Simulation summary

Crystal; Symmetry; System; Functional; Remark; Calculated energy gap between occupied and unoccupied states [eV]
W2Mo2S5Se3; P3m1; neutral W vacancy (site 1 of 2), 36-atom cell; r²SCAN+D3(BJ); doubtful: the moment doesn't fit the electron count, so bands are partly filled on this k-mesh; 0.000
cadmium zinc oxide CdZnO2; P3m1, No. 156; tin atom occupying a cadmium lattice site (SnCd) (site 2 of 3), 1/12 substitution; DFT-r2SCAN; -; 0.000